Calculated properties

| compound | case | theory | remark | result |
|---|---|---|---|---|
| alpha-cristobalite SiO2 (101) surface carrying 4.9 × 10¹⁴ single silanols/cm² | band of the skeletal bend at Si bonded to C and three O (mixed with the skeletal bend at C bonded to two C and Si; skeletal bend at CH bonded to two C; one mode per cell) at the reacting site after the step O-H* + SiPh(OMe)3 → O-SiPh(OMe)2* + MeOH, supercell cross-section 1.6 nm² | DFT (PBEsol) | not checked against measurements; the product may have lower forms; rough, from few k-points | infrared intensity (per cell, summed over both in-plane directions) 17 km/mol |
| otherwise H-covered Si(001)-2×1 | band of the Ge-B stretch of BH2 bonded to Ge and Si (mixed with the Si-B stretch of BH2 bonded to Ge and Si; motion of the slab's own bonds; one mode per cell) at the reacting site after the step B2H6(g) → BH3* + BH3(g) (at the two atoms of one dimer (bare Si and bare Ge)), 2.4 nm² cell | DFT (PBEsol) | not checked against measurements; the product may have lower forms | infrared intensity (per cell, field normal to the surface) 1.2 km/mol |